First-principles data

r2SCAN+D3(BJ) predicts that the neutral Pd vacancy in IrPdCuGa (F-43m, #216) (32-atom cell) has a DOS near EF (about ±0.4 eV) of 0.415 states/eV per atom.
SG4 gives Al substituting for Si in CaPd2GeSi (I4mm) (1 in 5) a DOS near EF (about ±0.4 eV) of 0.516 states/eV per atom.
HSE06 hybrid DFT predicts that the neutral P vacancy (4-fold site) in Sr2ScPd7P3 (I-4m2, #119) (26-atom cell) has a DOS near EF (about ±0.4 eV) of 0.325 states/eV per atom.
HISS gives neutral interstitial H in Zr3NbC4 (Cmmm, #65) (32-atom cell) a DOS near EF (about ±0.4 eV) of 0.172 states/eV per atom.